DFT results

Compound	Symmetry	System	Theory	Remark	Result	expt.
GaHgN₃O₆	#146	-	DFT-HSE06	-	calculated Eg (direct) 2.920 eV	-
AlCd₃In₂	#65	-	DFT-HSE06	-	calculated bandgap 0.00 eV	-
ordered CdS₀.₂₅Se₀.₅Te₀.₂₅	#115	under uniaxial strain of +1% in the [001] direction	DFT-HSE06	-	calculated bandgap 1.32 eV	-
AlAs₃Ga₃N	#160	-	PET-MAD-S 1.6 (machine-learned potential)	-	heat of formation -0.28 eV atom⁻¹	-
Au₃CuIr₄Ni₂Pt₆	#1	at a pressure of 3 GPa	r²SCAN+SOC	-	density of electronic states g(E) within roughly 0.4 eV on either side of the Fermi level 1.025 states/eV per atom	-
O₈Pb₅S	#14	-	DFT-HSE06	-	calculated Eg (direct) 3.364 eV	-
C₃HfTa₂V	#160	(0001) biaxial strain, ε∥ = +2%, ε⊥ = 0	DFT-r2SCAN	-	density of electronic states g(E) within roughly 0.2 eV on either side of the Fermi level 0.685 states/eV per atom; ΔE vs. the undeformed cell 15.66 meV/atom; direction-averaged in-plane stress σip (positive for tension) 10.05 GPa	-
Al₂CdO₆Sn	#164	-1% equibiaxial strain in (0001)	rev-vdW-DF2	-	ΔE vs. the undeformed cell 1.130 meV/atom; direction-averaged in-plane stress σip (positive for tension) -1.803 GPa	-
C₂Cl₄N₃P	#63	-1.5% equibiaxial strain in (010)	rVV10	-	ΔE vs. the undeformed cell 0.749 meV/atom; direction-averaged in-plane stress σip (positive for tension) -0.446 GPa	-
Au₂Ni₃PdTa₂	#72	25% unlike-species pairs, Ibam ordering	r²SCAN+rVV10	-	density of electronic states g(E) within roughly 0.4 eV on either side of the Fermi level 0.659 states/eV per atom	-
Hg₂PoTe	#123	under uniaxial strain of +2% in the [110] direction	HSE12	-	calculated bandgap 0.00 eV	-
PdTa₄	#69	-	MACE-MPA-0 (machine-learned potential)	-	lowest zone-center optical phonon frequency (negative if imaginary) 42.58 1/cm	-
ordered WS₁.₅Se₀.₅	#160	-	r²SCAN+D3(BJ)	-	lattice constant a 3.200 Å; c 75.41 Å; D_calc 8.085 g/cm^3; mean nearest-neighbor separation 2.426 Å; shortest bond length from Se to its first coordination sphere 2.516 Å; first-shell Se bond distance (max.) 2.517 Å	-
CoFe₃MnNi	#99	+0.8% equibiaxial strain in (001)	rMS-RPBEl	-	density of electronic states g(E) within roughly 0.2 eV on either side of the Fermi level 1.006 states/eV per atom; spin polarisation in the vicinity of the Fermi level -40.17 %; largest local spin magnetic moment μ_spin 2.914 μB	-
C₅H₈NO₃PS	#14	-	DFT (LDA)	doubtful	hole effective mass mh* harmonically averaged over directions 4.693 mₑ	-
ordered Sn₀.₂₅Ge₀.₇₅Se₀.₇₅Te₀.₂₅	#38	-	DFT-r2SCAN	-	volume 25.2 Å^3/atom	-
CeSi	#62	under uniaxial strain of +0.8% in the [010] direction	DFT-PBEsol	-	calculated bandgap 0.00 eV	unstrained CeSi (FeB type, Pnma): band gap 0 eV (a metal, no gap)
AsBa₂BiZn	#36	-	DFT-r2SCAN	-	density of electronic states g(E) within roughly 0.2 eV on either side of the Fermi level 0.216 states/eV per atom	-
AuNi2VS4	P-42m	-	N12	-	calculated bandgap 0.00 eV	-
MnCoPtAu6	Cm	-	DFT-HSE06	doubtful: the cells may be in different spin or electronic states, so their differences needn't come from the stated change	magnetic moment 0.80 μB per atom	-
AlInSi2O6	P312	-	HSE03	-	calculated Eg (direct) 1.791 eV; hole effective mass mh* harmonically averaged over directions 5.158 mₑ	-
InPt₂	#194	-2% equibiaxial strain in (0001)	DFT-r2SCAN	-	lattice constant a 4.457 Å; c 5.751 Å; D_calc 16.95 g/cm^3; mean nearest-neighbor separation 2.674 Å; shortest bond length from Pt to its first coordination sphere 2.573 Å; first-shell Pt bond distance (max.) 2.948 Å	-
C7H5IO2	P21	at 4.5 GPa	r²SCAN+rVV10+SOC	-	hole effective mass mh* harmonically averaged over directions 1.149 mₑ	-
ordered SnMoS₁.₅Se₂.₅	#156	-	rev-vdW-DF2	-	volume 22.0 Å^3/atom	-
AuMn₂RuSb₂	#115	under uniaxial strain of +3% in the [110] direction	DFT (LDA)	-	density of electronic states g(E) within roughly 0.2 eV on either side of the Fermi level 0.476 states/eV per atom; spin polarisation in the vicinity of the Fermi level 71.31 %; largest local spin magnetic moment μ_spin 3.417 μB; ΔE vs. the undeformed cell 3.466 meV/atom; applied uniaxial stress (σ > 0 for tension) 1.919 GPa	-
Ca₂CoO₃	#12	-	DFT-PBEsol	not the ground state	magnetic moment 0.00 μB per atom	-
IrMoO₆Ru	#156	-1.2% equibiaxial strain in (0001)	DFT (LDA)	-	calculated bandgap 0.00 eV	-
BiLi₅O₅	#12	-	DFT-r2SCAN	-	calculated Eg (direct) 2.485 eV	-
CrN₄Ta₂Ti	#160	-	DFT-HSE06	doubtful	heat of formation -1.09 eV atom⁻¹	-
K2FeSe2O6	R-3m	-	B3LYP	-	volume 15.8 Å^3/atom	-
LaLuO3	P3m1	-	DFT (LDA)	doubtful: it includes the strain energy of another functional's geometry	heat of formation -3.72 eV atom⁻¹	-
Se₅Sn₃TeZn₃	#156	-	DFT-PBEsol	-	lowest zone-center optical phonon frequency (negative if imaginary) -27.38 1/cm	-